15R-SiC (R3m), +1% biaxial strain in the (0001) plane by mBJ → harmonic average of the effective mass of holes over crystal directions 0.612 m₀ [lab value: unstrained SiC (6H, P63mc): hole mass = 1 m_e (single overall value)]
tetragonal scandium bismuth aluminum oxide ScBiAl$_2$O$_6$ (P4/mmm) by LDA (remark: doubtful) → harmonic average of the effective mass of holes over crystal directions 0.993 m₀
orthorhombic GaB$_3$N$_3$P (Pmm2) by r²SCAN+D3(BJ) (remark: doubtful) → harmonic average of the effective mass of holes over crystal directions 0.442 m₀
Li2AgBr3 (C2/m) by PBEsol (remark: doubtful) → harmonic average of the effective mass of holes over crystal directions 0.950 m₀
trigonal Cd$_4$S$_3$Se (P3m1), -0.5% biaxial strain parallel to (0001) by optB88-vdW → harmonic average of the effective mass of holes over crystal directions 0.286 m₀
AlTaO4 (I41md), +1.5% biaxial strain in the (001) plane by PBE → harmonic average of the effective mass of holes over crystal directions 2.141 m₀, strain-induced change in total energy 5.111 meV/atom, avg. in-plane stress (+ = tension) 5.349 GPa
LaLuAl2O6 (P4/mmm), at 10 GPa by r²SCAN+rVV10 → harmonic average of the effective mass of holes over crystal directions 0.865 m₀
orthorhombic gallium aluminum nitride GaAlN$_2$ (Pmn2$_1$) by PBEsol → harmonic average of the effective mass of holes over crystal directions 0.617 m₀
rhombohedral Ge$_2$O$_3$H$_2$ (R$\bar{3}$), +1.5% shear, axes [11$\bar{2}$0] and [1$\bar{1}$00] by r²SCAN+D3(BJ) → harmonic average of the effective mass of holes over crystal directions 2.466 m₀, strain-induced change in total energy 0.083 meV/atom, tangential stress 0.138 GPa
tetragonal Th$_2$N$_2$Se (I4/mmm) by r2SCAN → harmonic average of the effective mass of holes over crystal directions 0.444 m₀
monoclinic lanthanum yttrium oxide La$_3$YO$_6$ (Cm) by PBEsol (remark: doubtful) → harmonic average of the effective mass of holes over crystal directions 2.181 m₀
rhombohedral perovskite potassium metaniobate, -0.8% biaxial strain parallel to (0001) by WC (remark: doubtful) → harmonic average of the effective mass of holes over crystal directions 1.763 m₀
monoclinic Sc$_4$Bi$_2$SeTe$_8$ (Cm) by LDA → harmonic average of the effective mass of holes over crystal directions 0.463 m₀
CsRbCl2 (P4/mmm) by PBE (remark: doubtful) → harmonic average of the effective mass of holes over crystal directions 1.331 m₀
trigonal Al$_3$Y$_2$BN$_6$ (P3m1) by WC → harmonic average of the effective mass of holes over crystal directions 0.907 m₀
orthorhombic magnesium cadmium hafnium oxide MgCdHf$_2$O$_6$ (Pmn2$_1$) by PBE (remark: doubtful) → harmonic average of the effective mass of holes over crystal directions 2.009 m₀
HgMg3S2Te2 (P3m1) by PBEsol → harmonic average of the effective mass of holes over crystal directions 0.227 m₀
trigonal Sn$_3$SiGe$_5$C$_9$ (P31m), -2% biaxial strain parallel to (0001) by PBEsol → harmonic average of the effective mass of holes over crystal directions 0.403 m₀, avg. in-plane stress (+ = tension) -8.956 GPa
rhombohedral scandium aluminum gallium oxide ScAlGa$_2$O$_6$ (R3) by LDA → harmonic average of the effective mass of holes over crystal directions 2.038 m₀
monoclinic Pb$_2$SeTe (Pm), +1.5% biaxial strain parallel to (010) by r2SCAN → harmonic average of the effective mass of holes over crystal directions 0.183 m₀, avg. in-plane stress (+ = tension) 0.875 GPa
orthorhombic Ge$_2$SSe (Pmn2$_1$), -0.5% biaxial strain parallel to (010) by rev-vdW-DF2 → harmonic average of the effective mass of holes over crystal directions 0.281 m₀
trigonal scandium indium nitride Sc$_2$InN$_3$ (P$\bar{3}$m1) by LDA → harmonic average of the effective mass of holes over crystal directions 0.392 m₀
Tl2Al2SSe3 (P3m1), -2.4% uniaxial strain along [1-100], other dimensions held by PBE+D3(BJ) (remark: doubtful) → harmonic average of the effective mass of holes over crystal directions 0.398 m₀
monoclinic GeSi$_3$O$_8$ (C2/m), +1% biaxial strain parallel to (001) by PBE+D3(BJ) → harmonic average of the effective mass of holes over crystal directions 1.281 m₀
BaSrHfSnO6 (Pmmm), -0.8% uniaxial strain along [010] by PBE (remark: doubtful) → harmonic average of the effective mass of holes over crystal directions 1.195 m₀
gallium monoselenide, isolated sheet by WC → harmonic average of the effective mass of holes over crystal directions 2.975 m₀
ScGaAlN3 (I4mm), on the lattice of ScInAlN3 by mBJ → harmonic average of the effective mass of holes over crystal directions 0.419 m₀
rhombohedral Sb$_3$GaAs$_4$ (R3m) by r2SCAN → harmonic average of the effective mass of holes over crystal directions 0.246 m₀
TlInClBr (P4mm), +2% uniaxial strain along [001], other dimensions held by PBE → harmonic average of the effective mass of holes over crystal directions 0.479 m₀, strain-induced change in total energy 0.568 meV/atom, uniaxial stress (tension positive) 0.277 GPa
orthorhombic hafnium zirconium titanium oxide HfZr$_2$TiO$_8$ (Cmm2), -4.5% biaxial strain parallel to (001) by r2SCAN → harmonic average of the effective mass of holes over crystal directions 2.001 m₀, strain-induced change in total energy 62.43 meV/atom, avg. in-plane stress (+ = tension) -18.71 GPa
rock-salt caesium iodide by r2SCAN → harmonic average of the effective mass of holes over crystal directions 1.353 m₀
monoclinic lanthanum scandium gallium nitride LaSc$_5$GaN$_7$ (Cm) by PBEsol → harmonic average of the effective mass of holes over crystal directions 0.736 m₀